Calculated properties

With r2SCAN, we obtain for the (0 0 1) surface of CuCo₄ in Immm (6.1 Å thick layer) an electron work function of 4.28 eV.
Calculations on the (010) surface of W3SiGe5 in Fmm2 (21.2 Å film) with r2SCAN yield an electron work function of 4.36 eV.
Calculations on GaAlNP in Pmm2 with PBEsol yield a ΔEf of -0.52 eV/atom.
Calculations on CdLi in Fd-3m with LDA yield a cell parameter a of 6.474 angstrom, a density of 5.842 g/cm³, a nearest-neighbor distance averaged over all atoms of 2.803 angstrom and a shortest nearest-neighbor distance of 2.803 angstrom. As measured, it has a = 6.687 Å (B32 (NaTl type)).
Calculations on Sn₄S₅TeSe₂ in Pm with HSE06 yield a calculated bandgap energy of 0.00 eV.
With PBEsol, we obtain for WMoTaZrSi₈ in P2 a density of 7.524 g/cm³, a nearest-neighbor distance averaged over all atoms of 2.527 angstrom, a cell parameter a of 6.009 angstrom, a lattice parameter b of 4.739 angstrom, a cell parameter along the c axis of 6.021 angstrom and an angle between the a and c axes of the conventional cell of 91.48 degrees.
With PBEsol, we obtain for a neutral missing carbon atom (v(C)) (next to 1 Si and 3 Ti) in TiSiC₂ in R3m (28-site supercell, all Δμ = 0 relative to the elemental phases) a formation enthalpy of 1.20 eV.
Calculations on the (11-20) surface of CsLuS2 in R-3m (5.9 Å film) with HSE06@PBE yield an ionisation energy of 4.51 eV.
Calculations on FeNiTi2O6 in R3 with CHGNet 0.3.0 (machine-learned potential) yield a bulk modulus B0 of 135 GPa.
Calculations on a neutral missing titanium atom (v(Ti)) (site 1 of 2) in ordered Hf₀.₂₅Ti₀.₇₅O₂ in C222 (supercell size: 36 atoms) with PBEsol yield a total spin magnetic moment of the cell of 4 μB and a maximum local spin moment of 0.731 μB.
With r²SCAN+D3(BJ), we obtain for the (0 0 1) surface of B1 cadmium oxide (11.8 Å thick layer) an electron affinity χ of 4.79 eV.
Calculations on the (1 0 1) surface of Cu₂SrAs₂ in I4/mmm (3.9 Å thick layer) with r2SCAN (remark: doubtful: it includes the strain energy of another functional's geometry) yield a specific surface energy of 0.71 J m⁻².
Calculations on the (11-20) surface of Ca₂P in R-3m (14.6 Å thick layer) with PBEsol yield an electron work function of 2.95 eV.
Calculations on Ge substituting for As in AuCu2AsS4 in P-42m (1 in 4) with PBEsol (remark: doubtful) yield a DOS within ~0.4 eV of EF of 0.429 states/eV per atom.
With PET-OMAD-S (machine-learned potential), we obtain for the (11-20) surface of AlBNAs in R3m (9.8 Å film) a specific surface energy of 1.15 J m⁻².
With PBE, we obtain for Cl substituting for S (5-fold site) in LiScTaS4 in P2/m (25% Cl) a DOS within ~0.4 eV of EF of 0.380 states/eV per atom.
With PW91, we obtain for the (11-20) surface of O3-potassium chromium disulfide (7.2 Å thick layer) an ionisation energy of 3.41 eV.
With r2SCAN, we obtain for titanium-site niobium (Nb(Ti)) in Ti₂ZrHfSi₈ in Cm (on 1 of 4 sublattice sites) an energy of substitution of 0.46 eV.
Calculations on the (10-10) surface of GaInSc₂O₆ in P-3m1 (11.7 Å thick layer) with PBEsol yield a specific surface energy of 0.85 J m⁻².
Calculations on Ga₂In₂P₃As in Amm2 with PET-OMat-S (machine-learned potential) yield a bulk modulus B0 of 61 GPa.
Calculations on the (1 0 0) surface of MnCrNb₂P₂ in Pmn2₁ (7.0 Å thick layer) with AM05 yield a DOS within ~0.2 eV of EF of 0.911 states/eV per atom, a spin polarisation near the Fermi level of -19.46 % and a maximum local spin moment of 2.997 μB.
Calculations on B₂Te₅ in I4/m with r²SCAN+D3(BJ)-ATM+SOC (remark: doubtful: it includes the strain energy of another functional's geometry) yield a ΔEf of 0.19 eV/atom.
Calculations on ordered Ga₀.₅Al₀.₅As in Cm (-0.8% biaxial strain in the (100) plane (hexagonal {0001})) with PBEsol yield a cell parameter a of 14.93 angstrom, a lattice parameter b of 3.983 angstrom and a cell parameter along the c axis of 6.884 angstrom.
Calculations on a neutral Sn vacancy in Cu3Sn in P63/mmc (24-atom cell, Sn-rich) with r2SCAN yield a formation enthalpy of 1.53 eV.
With MEAM (force field), we obtain for CoFe₄ in I4/mmm an average volume per atom of 11.7 Å3/atom.
Calculations on Al₂NiTi₃Hf₃ in Amm2 with PBE (remark: doubtful: it includes the strain energy of another functional's geometry) yield a ΔEf of -0.28 eV/atom.
Calculations on RhLaSi₃ in I4mm with optB88-vdW (remark: doubtful: it includes the strain energy of another functional's geometry) yield a ΔEf of -0.70 eV/atom.
Calculations on a neutral As-on-Ga antisite (site 5 of 5) in Ga7AlAs8 in Pm (32-atom cell, from the pure elements) with r²SCAN+D4 (remark: doubtful: it includes the strain energy of another functional's geometry) yield a formation enthalpy of 2.34 eV.
Calculations on an atomically thin sheet of CoC₂N₂S₂ in C2/m (number of layers: 2) with r²SCAN+rVV10 yield a cleaving energy of 0.28 J m⁻².
Calculations on SnSi₆C₇ in R3m with PET-OMat-S (machine-learned potential) yield a ΔEf of -0.03 eV/atom.
Calculations on GaAlY₄N₆ in R3 with PBE (remark: doubtful: it includes the strain energy of another functional's geometry) yield an Y₂AlN₃–Y₂GaN₃ mixing energy (R3 endmembers as reference) of 4.052 meV/atom.
Calculations on ZrGe2Si3O12 in P1 with PBEsol yield a Debye temperature from elastic constants of 313.3 K.